r²SCAN+rVV10 gives hexagonal Y3CuZn3Si2 [P-62m] a N(E) within ~0.2 eV of EF of 0.248 states/eV per atom.

PBEsol+DMFT gives tetragonal CoFe8 [I4/mmm] a largest local d moment surviving at long times in the paramagnet of 0.629 μ_B, a largest instantaneous d-electron local moment of 1.926 μ_B and a m*/m_band of 1.862.

MACE-MPA-0 (machine-learned potential) gives InAg [P63/mmc] a lowest Γ-point phonon frequency excluding acoustic modes (imaginary reported as negative) of 72.80 cm⁻¹.

DFT-LDA predicts that half-Heusler TiPtGe (+2% strain applied along the [001] axis) (remark: without LO-TO splitting) has a maximum zone-center phonon frequency (no LO-TO splitting) of 252 cm⁻¹.